DFT results

Calculations on orthorhombic CaCu (No. 62) with r2SCAN yield a Cu–Cu nearest-neighbor distance of 2.44 angstrom and a NN Ca–Cu separation of 2.99 angstrom.
With r2SCAN, we obtain for Li$_2$WO$_4$-IV a NN W–O separation of 1.79 angstrom and a NN Li–O separation of 1.96 angstrom.
Calculations on monoclinic YbZr(PO$_4$)$_2$ (No. 5) with r2SCAN yield a NN P–O separation of 1.52 angstrom, a NN Zr–O separation of 2.16 angstrom and a NN Yb–O separation of 2.39 angstrom.
Calculations on Cs4HfTe4 (I-42m) with r2SCAN+rVV10 yield a NN Hf–Te separation of 2.72 angstrom and a NN Cs–Te separation of 3.85 angstrom.
Calculations on orthorhombic Y$_2$RuRhGe$_2$ (No. 26) with r2SCAN yield a NN Ru–Ge separation of 2.52 angstrom, a NN Rh–Ge separation of 2.53 angstrom, a NN Y–Ru separation of 2.95 angstrom and a NN Y–Rh separation of 2.96 angstrom.
With r2SCAN, we obtain for rhombohedral La$_3$Rh$_2$ (No. 167) a NN La–Rh separation of 2.88 angstrom.
Calculations on orthorhombic AgSn$_2$TeSe$_2$ (No. 36) with r2SCAN+rVV10 yield a NN Ag–Se separation of 2.65 angstrom, a NN Sn–Se separation of 2.67 angstrom and a NN Ag–Te separation of 2.77 angstrom.
Calculations on monoclinic La$_2$HgS$_4$ (No. 12) with r2SCAN+rVV10 yield a NN Hg–S separation of 2.32 angstrom and a NN La–S separation of 2.78 angstrom.